Calculated properties

- RuCo11 [Pmm2], -3% (001) biaxial strain: r2SCAN meta-GGA calculated band gap 0.00 eV
- ordered Ga0.5Al0.5N [P3m1], under uniaxial strain of +2% in the [1-100] direction: GGA-PBE lattice constant a 3.216 Å, lattice constant c 10.24 Å, density 4.575 g/cm³, mean distance to the nearest neighbour 1.928 Å, shortest distance from Al to its first shell of neighbours 1.910 Å, longest distance from Al to its first shell of neighbours 1.941 Å